formula; space group; system; measured; functional; remark; result
Hg2Cd3Se3Te2; Cm, #8; -; -; r2SCAN; doubtful: the gap is so narrow that the bands may be inverted; directionally averaged hole effective mass (harmonic mean) 0.072 m_0
titanium dioxide(B); C2/m, #12; -0.5% [100] uniaxial strain; unstrained TiO2 (anatase, I41/amd): hole mass = 0.8 m_e (298 K); PBEsol; -; "directionally averaged hole effective mass (harmonic mean) 3.757 m_0; total energy per atom referenced to zero strain 0.224 meV atom⁻¹; uniaxial stress σ (positive in tension) -1.025 GPa"